First-principles data

## amorphous In0.4Zn0.4Ga0.1Sn0.1O1.35
r2SCAN+rVV10 results
remark: a learned potential made the glass
harmonic heat capacity (500 K): 0.475 J/(g K)
harmonic heat capacity (600 K): 0.488 J/(g K)

## amorphous Al0.48Ge0.4Zr0.12O1.76
r2SCAN+rVV10 results
remark: a learned potential made the glass; this method failed its lab check; its conductivities tend to be low
Allen-Feldman thermal conductivity at 300 K: 0.968 W/(m K)
thermal diffusivity at 300 K: 0.406 mm²/s

## amorphous LaAlO3, Ga on La's site
hybrid DFT (HSE06) results
remark: this method failed its lab check; a learned potential made the glass
standard deviation over sites of the transition level above valence band (0/-1): 0.27 eV
standard deviation over sites of the transition level above valence band (-1/-2): 0.16 eV
standard deviation over sites of the transition level above valence band (0/-2): 0.18 eV

## amorphous Ta0.54Zr0.25Al0.21O2.165
DFT (r2SCAN) results
remark: a learned potential made the glass
static dielectric constant: 16.072